| Crystal | System | Functional | Remark | Magnitude of the electrostatic potential step across a lone α-In2Se3 layer on this lattice [V] | 2D elastic stiffness c11 (single layer) [N/m] | 2D elastic stiffness c12 (single layer) [N/m] |
|---|---|---|---|---|---|---|
| bilayer α-In2Se3 (tetrahedral sides facing away from each other) sliding from AbBcA BaCcB to AbBcA CbAaC stacking | 0.5 GPa pressure applied perpendicular to the layers, first letter is the lowest site, anion sites in capitals | r²SCAN+rVV10 | not checked against measurements | 1.364 | 75.8 | 30.2 |